diamond cubic elemental silicon, Ni in an interstitial position complexed with a substitutional Al dopant (Ni(i)–Al(Si)), charge 0, spin 1/2, about Cs symmetry, nucleus: Si with 4 Si at 2.34 to 2.36 Å, 4.51 Å from the atom with the most spin, mean of 2 alike; PBEsol on HSE06 geometries; local spin population from Voronoi analysis: 0.019 electrons
alpha-quartz SiO2 [P3221], interstitial O, charge +1, spin 1/2, about C1 symmetry, nucleus: Si with 4 O at 1.60 to 1.64 Å, 3.92 Å from the atom with the most spin; r2SCAN on HSE06 geometries; local spin population from Voronoi analysis: 0.000 electrons
4H-carborundum, Fe at the Si position (Fe(Si)), 4H polytype, charge +2, spin 1, on the hexagonal site of Si, about C3v symmetry, nucleus: Si with 4 C at 1.88 to 1.89 Å, 5.33 Å from the atom with the most spin, mean of 9 alike; PBEsol on HSE06 geometries (remark: may be spin-contaminated); local spin population from Voronoi analysis: 0.000 electrons
monoclinic HfO2 [P21/c], La on Hf's site next to interstitial H, charge +1, spin 1/2, about C1 symmetry, nucleus: Hf with 7 O at 2.00 to 2.32 Å, 2.1 Å from the atom with the most spin; DFT-HSE06; local spin population from Voronoi analysis: -0.013 electrons; N_s↑ − N_s↓ in the atom's PAW sphere: -0.001 electrons; atomic d spin population ρ_d (PAW sphere): -0.013 electrons